crystal & space group & system & method & result \\
\hline
ThTcCo & Imma & double counting: fixed, kelvin: 300 & PBEsol+DMFT at 300 K with a fixed double counting & proportion of states on the magnetic ions at the poorer edge of the DMFT band gap, defined as 0 if the gap is absent or set by a broad band 0.00 % \\
Nb$_2$Fe$_3$Sn & P6$_3$/mmc, no. 194 & double counting: fixed, bands: r2scan, kelvin: 600 & r²SCAN+DMFT at 600 K with a fixed double counting & proportion of states on the magnetic ions at the poorer edge of the DMFT band gap, defined as 0 if the gap is absent or set by a broad band 0.00 % \\
Fe7Co8Sn & Pm-3m & double counting: fixed, bands: r2scan, kelvin: 600 & r²SCAN+DMFT at 600 K with a fixed double counting & proportion of states on the magnetic ions at the poorer edge of the DMFT band gap, defined as 0 if the gap is absent or set by a broad band 0.00 %; average long-lived magnetic moment of the Fe atoms from DMFT 2.47 μB \\
TaMoCo4Zn2 & P4/mmm & double counting: fixed, bands: pbesol, kelvin: 600 & PBEsol+DMFT at 600 K with a fixed double counting & proportion of states on the magnetic ions at the poorer edge of the DMFT band gap, defined as 0 if the gap is absent or set by a broad band 0.00 % \\
CaNiPd2 & P4/mmm & double counting: fixed, bands: pbesol, kelvin: 600 & PBEsol+DMFT at 600 K with a fixed double counting & proportion of states on the magnetic ions at the poorer edge of the DMFT band gap, defined as 0 if the gap is absent or set by a broad band 0.00 % \\
VMn & Pm$\bar{3}$m, no. 221 & j: 0.95, double counting: fixed, bands: pbesol, kelvin: 600 & PBEsol+DMFT at 600 K with J = 0.95 eV and a fixed double counting & proportion of states on the magnetic ions at the poorer edge of the DMFT band gap, defined as 0 if the gap is absent or set by a broad band 0.00 % \\
LaCoGe & P4/nmm & double counting: fixed, kelvin: 600 & PBEsol+DMFT at 600 K with a fixed double counting & proportion of states on the magnetic ions at the poorer edge of the DMFT band gap, defined as 0 if the gap is absent or set by a broad band 0.00 % \\
ScFe4Ga8 & I4/mmm & double counting: fixed, bands: r2scan, kelvin: 600 & r²SCAN+DMFT at 600 K with a fixed double counting & proportion of states on the magnetic ions at the poorer edge of the DMFT band gap, defined as 0 if the gap is absent or set by a broad band 0.00 % \\
VCo$_3$Ni$_4$ & I4/mmm, no. 139 & double counting: fixed, bands: r2scan, kelvin: 600 & r²SCAN+DMFT at 600 K with a fixed double counting & proportion of states on the magnetic ions at the poorer edge of the DMFT band gap, defined as 0 if the gap is absent or set by a broad band 0.00 % \\
KFe$_4$N$_4$ & I4/m, no. 87 & double counting: fixed, bands: r2scan, kelvin: 600 & r²SCAN+DMFT at 600 K with a fixed double counting & proportion of states on the magnetic ions at the poorer edge of the DMFT band gap, defined as 0 if the gap is absent or set by a broad band 0.00 % \\
NiTaN2 & C2/m & - & PBEsol+DMFT at 600 K & proportion of states on the magnetic ions at the poorer edge of the DMFT band gap, defined as 0 if the gap is absent or set by a broad band 0.00 % \\
NbFeB$_2$ & Pnma, no. 62 & - & PBEsol+DMFT at 600 K with a fixed double counting & proportion of states on the magnetic ions at the poorer edge of the DMFT band gap, defined as 0 if the gap is absent or set by a broad band 0.00 % \\
MgFeSiO$_4$ olivine & - & - & PBEsol+DMFT at 600 K & proportion of states on the magnetic ions at the poorer edge of the DMFT band gap, defined as 0 if the gap is absent or set by a broad band 0.00 % \\
Ac$_2$Fe$_3$Si$_4$ & Cmcm, no. 63 & double counting: fixed, bands: pbesol, kelvin: 600 & PBEsol+DMFT at 600 K with a fixed double counting & proportion of states on the magnetic ions at the poorer edge of the DMFT band gap, defined as 0 if the gap is absent or set by a broad band 0.00 % \\
Mn$_2$MoGe & I4/mmm, no. 139 & double counting: fixed, bands: pbesol, kelvin: 600 & PBEsol+DMFT at 600 K with a fixed double counting & proportion of states on the magnetic ions at the poorer edge of the DMFT band gap, defined as 0 if the gap is absent or set by a broad band 0.00 % \\
CoMo$_3$S$_8$ & P3m1, no. 156 & double counting: fixed, bands: r2scan, kelvin: 600 & r²SCAN+DMFT at 600 K with a fixed double counting & proportion of states on the magnetic ions at the poorer edge of the DMFT band gap, defined as 0 if the gap is absent or set by a broad band 0.00 % \\
V$_4$Pd & I4/m, no. 87 & double counting: fixed, bands: pbesol, kelvin: 600 & PBEsol+DMFT at 600 K with a fixed double counting & proportion of states on the magnetic ions at the poorer edge of the DMFT band gap, defined as 0 if the gap is absent or set by a broad band 0.00 % \\
VMn$_4$B$_3$ & I4/mcm, no. 140 & double counting: fixed, bands: r2scan, kelvin: 600 & r²SCAN+DMFT at 600 K with a fixed double counting & proportion of states on the magnetic ions at the poorer edge of the DMFT band gap, defined as 0 if the gap is absent or set by a broad band 0.00 % \\
Sr$_3$InRuO$_6$ & R$\bar{3}$c, no. 167 & double counting: following, bands: pbesol, kelvin: 600 & PBEsol+DMFT at 600 K & proportion of states on the magnetic ions at the poorer edge of the DMFT band gap, defined as 0 if the gap is absent or set by a broad band 78 % \\
Li$_2$CuO$_2$ & C2/m, no. 12 & double counting: following, bands: pbesol, kelvin: 600 & PBEsol+DMFT at 600 K & proportion of states on the magnetic ions at the poorer edge of the DMFT band gap, defined as 0 if the gap is absent or set by a broad band 39 % \\
Ti$_4$Cr$_2$AlSn & P$\bar{4}$m2, no. 115 & double counting: fixed, bands: pbesol, kelvin: 600 & PBEsol+DMFT at 600 K with a fixed double counting & proportion of states on the magnetic ions at the poorer edge of the DMFT band gap, defined as 0 if the gap is absent or set by a broad band 0.00 % \\
Co4GeSi & Pna21 & double counting: fixed, bands: pbesol, kelvin: 600 & PBEsol+DMFT at 600 K with a fixed double counting & proportion of states on the magnetic ions at the poorer edge of the DMFT band gap, defined as 0 if the gap is absent or set by a broad band 0.00 % \\
MgTi$_2$V$_2$N$_5$ & C2/m, no. 12 & double counting: fixed, bands: r2scan, kelvin: 600 & r²SCAN+DMFT at 600 K with a fixed double counting & proportion of states on the magnetic ions at the poorer edge of the DMFT band gap, defined as 0 if the gap is absent or set by a broad band 0.00 % \\
Hf4CrNi3As4 & Pm & double counting: fixed, bands: pbesol, kelvin: 600 & PBEsol+DMFT at 600 K with a fixed double counting & proportion of states on the magnetic ions at the poorer edge of the DMFT band gap, defined as 0 if the gap is absent or set by a broad band 0.00 % \\
MnSi2B2O8 & P-1 & - & PBEsol+DMFT at 600 K & proportion of states on the magnetic ions at the poorer edge of the DMFT band gap, defined as 0 if the gap is absent or set by a broad band 71 % \\
Fe$_5$NiRh$_3$Ga & Amm2, no. 38 & double counting: fixed, bands: pbesol, kelvin: 600 & PBEsol+DMFT at 600 K with a fixed double counting & proportion of states on the magnetic ions at the poorer edge of the DMFT band gap, defined as 0 if the gap is absent or set by a broad band 0.00 %; average long-lived magnetic moment of the Fe atoms from DMFT 2.55 μB \\
TiPd$_2$Cu & P4/mmm, no. 123 & double counting: fixed, bands: pbesol, kelvin: 600 & PBEsol+DMFT at 600 K with a fixed double counting & proportion of states on the magnetic ions at the poorer edge of the DMFT band gap, defined as 0 if the gap is absent or set by a broad band 0.00 % \\
YFeC$_2$ & Amm2, no. 38 & double counting: fixed, bands: pbesol, kelvin: 600 & PBEsol+DMFT at 600 K with a fixed double counting & proportion of states on the magnetic ions at the poorer edge of the DMFT band gap, defined as 0 if the gap is absent or set by a broad band 0.00 % \\
Mo2CrAl3Ge3 & Fdd2 & double counting: fixed, bands: pbesol, kelvin: 600 & PBEsol+DMFT at 600 K with a fixed double counting & proportion of states on the magnetic ions at the poorer edge of the DMFT band gap, defined as 0 if the gap is absent or set by a broad band 0.00 % \\
L12 Fe$_3$Pd & Pm$\bar{3}$m, no. 221 & u: 7.0, double counting: fixed, bands: r2scan, kelvin: 600 & r²SCAN+DMFT at 600 K with U = 7 eV and a fixed double counting & proportion of states on the magnetic ions at the poorer edge of the DMFT band gap, defined as 0 if the gap is absent or set by a broad band 0.00 % \\
Ti$_3$Co$_8$ZnSi$_4$ & Pm$\bar{3}$m, no. 221 & double counting: fixed, bands: pbesol, kelvin: 600 & PBEsol+DMFT at 600 K with a fixed double counting & proportion of states on the magnetic ions at the poorer edge of the DMFT band gap, defined as 0 if the gap is absent or set by a broad band 0.00 % \\
CaFe$_3$ & P4mm, no. 99 & - & PBEsol+DMFT at 600 K with a fixed double counting & proportion of states on the magnetic ions at the poorer edge of the DMFT band gap, defined as 0 if the gap is absent or set by a broad band 0.00 %; average long-lived magnetic moment of the Fe atoms from DMFT 2.13 μB \\